First-principles data

| compound | space group | functional | result | expt. |
|---|---|---|---|---|
| AuRbBrCl2 | #12 | r²SCAN+rVV10 | density ρ 4.83 g/cm3; energy relative to the most stable decomposition products 10 meV per atom; cohesive energy 2.90 eV atom⁻¹ | - |
| Rb2MgCl4 | I4/mmm | r²SCAN+rVV10 | minimum optical phonon frequency at q = 0 58 cm-1; ω_max(Γ) with LO–TO splitting 342 cm-1; average polar-mode frequency ⟨ω⟩ 104 cm-1 | - |
| NaAsTe2 | #15 | DFT-HSE06 | magnetic moment 0.0 Bohr magnetons per atom | - |
| CeNF | #129 | DFT-HSE06 | calculated VBM–CBM gap 2.5 eV | - |
| magnesium indium silicide Mg5InSi | #123 | DFT-r2SCAN | r2SCAN square-wire resistivity ρ (w = 8 nm, T = 300 K) 30.8 μΩ cm | - |
| RuBr2F | #71 | r²SCAN, from the optical spectrum | free-carrier plasma energy 1.76 eV | - |
| lead diiodide (PbI2) | #227 | r²SCAN, of the electrons alone | Δn 0.000; RI 2.319 | PbI2 (P-3m1): refractive index 2.7 |
| silver orthovanadate (Ag3VO4) | #31 | DFT-HSE06 | calculated VBM–CBM gap 2.1 eV | - |
| thorium ruthenium phosphide ThRuP | #194 | DFT-PBE | V/N 20 A^3/atom | - |
| potassium niobium telluride KNbTe2 | #194 | DFT-r2SCAN | V/N 28 A^3/atom | - |
| calcium manganese nitride CaMn2N2 | #164 | r²SCAN+rVV10 | ΔHf -0.8 eV atom⁻¹ | - |
| rubidium calcium titanium oxide Rb2CaTiO4 | #82 | DFT-r2SCAN | density ρ 3.47 g/cm3; cohesive energy 5.17 eV atom⁻¹ | - |
| LiClF2 | #5 | r²SCAN+rVV10 | ΔHf -1.8 eV atom⁻¹ | - |
| titanium copper phosphide Ti4CuP | #124 | DFT-r2SCAN | density ρ 5.30 g/cm3; energy relative to the most stable decomposition products 137 meV per atom; cohesive energy 4.86 eV atom⁻¹; density of states at the Fermi level 0.94 per eV per atom | - |
| Ni2Po2Cl | #166 | DFT-r2SCAN | r2SCAN square-wire resistivity ρ (w = 8 nm, T = 300 K) 29.3 μΩ cm | - |
| thallium silver selenide TlAgSe | #64 | r²SCAN+rVV10 | density ρ 8.67 g/cm3; energy relative to the most stable decomposition products 5 meV per atom; cohesive energy 3.04 eV atom⁻¹ | TlAgSe (TiNiSi type, Pnma): density 8.93 g/cm³ (X-ray diffraction) |